Q: What does one-shot HSE06 on r2SCAN+rVV10 orbitals and geometries give for a free-standing HfO2 slab (parent phase: tetragonal P42/nmc, orientation: (112), cation layers: 4) (indices defined for lattice constants 3.6, 3.6, 5.2 Å, nothing adsorbed) (remark: not checked against measurements; the film left that phase as it relaxed, and what it became depends on the search; the k-mesh can miss a band edge)?
A: The mean ionization potential (IP) of the top and bottom surfaces is 6.43 eV, the electron affinity χ (two-surface average) is 1.30 eV and the theoretical bandgap (counting any surface states) is 5.14 eV.

Task: estimate the ωB97M-V//ωB97X-D3(BJ) result for gaseous As(O)H (name: hydridooxoarsenic).
Answer: proportion of O 2p character in the vertically ionised molecular orbital 63 %, proportion of H 1s character in the vertically ionised molecular orbital 16 %, proportion of As 4p character in the vertically ionised molecular orbital 12 %, proportion of As 4s character in the vertically ionised molecular orbital 6 % and root-mean-square radius of the orbital emptied on vertical ionisation 1.5 Å

Q: What does r2SCAN+rVV10 give for the etch step (*O)4Si + H2O(g) → (*O)3Si(OH) + *OH (H2O breaking the Si-O back bond) on bare α-quartz SiO2(0001), closed by siloxane bridges (simulation box with 1.44 nm² in-plane area) (remark: charges from the smooth valence density)?
A: The total Bader charge of the gas-derived atoms in the adsorbed product state is -0.13 e.

Task: estimate the DFT (r2SCAN) result for a Si vacancy near the interface of HfO2/SiO2 on Si0.75Ge0.25(001) strained to Si (7.3 Å into the Si0.75Ge0.25 from interface 1, the upper (001) face of Si0.75Ge0.25 against SiO2, at a site bonded to 2 Ge + 2 Si) (remark: one site in one model; a nearby site is lower; a lower state of another sort isn't counted; not converged with the cell's size; the same calculation in HSE06 missed its lab check).
Answer: U_eff = E(q+1) + E(q−1) − 2E(q) at q = +1 0.31 eV and U_eff = E(q+1) + E(q−1) − 2E(q) at q = 0 0.35 eV

Task: estimate the r2SCAN + T-matrix and Boltzmann transport result for Na on Si's site in 4H-SiC (P63mc) (4H polytype, quasi-cubic (k) Si site, neutral, 3 unpaired electrons, averaged over directions) (remark: this method missed its lab check; leaves out scattering by the defect's spin or reorientation; the change in the bonds probably reaches beyond the atoms calculated; rough, as it's largely extrapolated to long waves).
Answer: k_L (300 K, defect conc. 1e21 cm⁻³) 66.8 W m⁻¹ K⁻¹

Q: What does DFT-PBEsol give for antipolar Pbca-Hf0.5Zr0.5O2 with 6.25% of the host cations replaced by aluminum and 1.56% of the oxygen sites left vacant to compensate (coherent with the (001) plane of the polar phase at +2% biaxial strain, in its own most stable orientation, one SQS supercell (Hf15Zr15Al2O63)) (remark: not checked against measurements)?
A: The smallest of the three pseudocubic lattice parameters is 4.913 Å, the intermediate-length cell edge in the pseudocubic setting is 5.115 Å and the maximum pseudocubic lattice parameter is 5.335 Å.

Task: estimate the DFT (r2SCAN) result for interstitial As in bixbyite In2O3 (Ia-3).
Answer: Q_Bader(As), q = +5 2.78 e and Q_Bader(As), q = +3 1.68 e

Q: What does B2GP-PLYP-D3(BJ)//ωB97X-D3(BJ) give for the gas-phase dissociative ionization e⁻ + Hnacnac → CH3NC(CH3)CHCCH3⁺ (rearranged) + NHMe + 2 e⁻ (parent molecule: N,N'-dimethyl-2,4-pentanediimine (enamine)) (remark: this method's mean absolute error is over its lab check's limit)?
A: The thermochemical threshold at 0 K is 9.46 eV.